Q: What does harmonic transition-state theory on r2SCAN+rVV10//rev-vdW-DF2 give for SiCl$_{3}$I* → SiCl$_{3}$* + I* on Si-terminated HfSi(210) (b < c < a) (remark: the same calculation in rev-vdW-DF2 missed its lab check on barriers; an adsorbate has partly split; the barrier may be too low, as DFT didn't follow the whole path; it probably has a faster way to split)?
A: The log10 of the forward rate constant in s⁻¹ at 200 °C is 11.5, the log10 of the forward rate constant in s⁻¹ at 300 °C is 11.6 and the log10 of the forward rate constant in s⁻¹ at 400 °C is 11.7.

Q: What does ωB97M-V//ωB97X-D3(BJ) give for the fragmentation of gas-phase Pt(CO)$_{2}$(PH$_{3}$)⁺ to CO⁺ and neutral Pt(CO)(PH$_{3}$) (remark: not checked against measurements)?
A: The reaction energy for dissociation at 0 K is 7.55 eV.

Q: What does HSE06 on r2SCAN geometries give for the (0001) intrinsic stacking fault with ...ABABCBCB... stacking in GaN in No. 186 (3% tensile strain normal to the plane, including the work done against the constant normal stress)?
A: The fault-induced potential step ΔV (electron potential energy), crossing towards the cation face is -0.073 eV.

Task: estimate the r2SCAN+rVV10 result for one Kr atom in glassy Al$_{2}$O$_{3}$ (at the bottleneck in one periodic cell, closest contact 2.57 Å between Kr of the gas and O of the glass, opening centred 1.73 Å from the nearest atom of the undisturbed structure) (remark: not checked against measurements; a learned potential made the glass; bonds of the glass change; the gas only turns or shifts at the saddle; one of the path's saddles is unconfirmed, so the barrier may be too low; a lower path may be missing).
Answer: gas permeation barrier, taken as the maximum insertion energy along the easiest path through the glass with respect to the free gas 7.01 eV, activation energy for diffusion, from the most stable site to the top of the easiest path through the glass 4.66 eV and ZPE-corrected minus uncorrected permeation barrier 0.02 eV